Calculated properties

We ran PBEsol on LuAl3O6 (R3) (on the lattice of GaAl3O6) (remark: doubtful) and found that its mh* (harmonic average over directions) is 1.868 m_e.
When alpha-lithium aluminate (R-3m, rhombohedral) (+2.4% uniaxial strain along [1-100], other dimensions held) is calculated with CHGNet 0.3.0+D3(BJ) (machine-learned potential) (remark: without LO-TO splitting), the highest Γ-point phonon frequency is 615 1/cm.
We ran PBE on Fe4 Si1 Y1 (P6/mmm, hexagonal) and found that its formation energy from the elements is -0.29 eV per atom.
When ZrVS4 (P-3m1) is calculated with HSE06, the net magnetic moment μ is 0.17 Bohr magnetons per atom.
We ran LDA on ordered Hf0.5Ti0.5VO4 (Imm2, orthorhombic) (+1.6% biaxial strain in the (001) plane, other dimensions held) and found that its net magnetic moment μ is 0.17 Bohr magnetons per atom.
We ran LDA on Ba4 Bi1 Sb1 (I4mm, tetragonal) (-2.4% biaxial strain in the (001) plane) and found that its average DOS within approximately ±0.2 eV of the Fermi level is 0.606 states/eV per atom, its energy relative to the unstrained structure is 7.835 meV/atom and its half-trace of the in-plane stress tensor (compression negative) is -1.393 GPa.
We ran SevenNet-0 (machine-learned potential) on Cu1 Ni1 (P-6m2, hexagonal) and found that its volume per atom is 11.2 Å^3/atom.
We ran PBEsol on a sheet of MoTe2 and found that its lattice parameter along the a axis is 3.483 Å, its average nearest-neighbor distance is 2.700 Å, its vertical distance between the top and bottom atoms is 3.605 Å, its minimum first-shell distance around Te is 2.700 Å and its longest Te–X distance (X = first-shell neighbor) is 2.700 Å.
When Pb3CdSn2S6 (Cmmm) (+1.5% biaxial strain in the (100) plane, other dimensions held) is calculated with MACE-MPA-0 (machine-learned potential), the energy relative to the unstrained structure is 4.166 meV/atom and the half-trace of the in-plane stress tensor (compression negative) is 1.644 GPa.
We ran LDA on Ge2 Mg1 Sb4 Sn1 (Cm, monoclinic) (-3% uniaxial strain along [010]) (remark: doubtful) and found that its energy relative to the unstrained structure is 8.947 meV/atom.
When Bi1 C2 Nb1 (P63mc, hexagonal) is calculated with r²SCAN+D3(BJ), the formation energy from the elements is 0.68 eV per atom.
When In2GaAlO6 (Cm) (+4.5% shear strain between [001] and [010]) is calculated with LDA, the calculated Eg (direct) is 1.872 eV.